| Crystal | Case | Functional | Remark | Quadrupole coupling eQVzz/h of ²⁷Al [MHz] | Net spin on the atom (in its Voronoi cell) [electrons] |
|---|---|---|---|---|---|
| α-aluminium oxide | In_Al defect, charge -1, spin 1/2, about C3 symmetry, nucleus: Al with 6 O at 1.85 to 1.99 Å, 4.84 Å from the atom with the most spin, mean of 3 alike | DD-PBE0 on HSE06 geometries | this charge is never the stable one | 2.43 | 0.002 |